Calculated properties

Within r2SCAN+rVV10, monoclinic PbGaF7 [P21] is found to have a cell volume per atom of 12.3 Å^3/atom. Within r²SCAN, monoclinic Ba2Be2ZrO6 [C2/m] is found to have a mass density of 5.38 g/cc, an energy above the lowest-energy combination of other phases of 33 meV/atom and a cohesive energy of the solid of 6.34 eV per atom. cubic BaVF7 [Pa-3] was studied in HSE, where its calculated band gap equals 4.54 eV. cubic MgZrRh2 [Fm-3m] was studied in GGA-PBEsol, where its heat of formation equals -0.77 eV per atom. Within r²SCAN, rhombohedral Ti2OsIr2Ge2 [R3m] is found to have a magnetization M of 0.00 μB per atom. Within r2SCAN+rVV10, rhombohedral Ba2CaB2N4 (01-12) [R-3m] is found to have a γ_surf of 1.19 J/m2. Within GGA-PBEsol, trigonal Na3Ga3(TeO6)(AsO4)2 (10-11) [P321] (remark: may be polar) is found to have a γ_surf of 0.87 J/m2. Within an optimally tuned hybrid (PBE-based), orthorhombic CdSiN2 [Pna21] is found to have a SR exact-exchange weight from optimal tuning of 23.0 % and a Wannier function spread (tuning orbital) of 1.48 Å².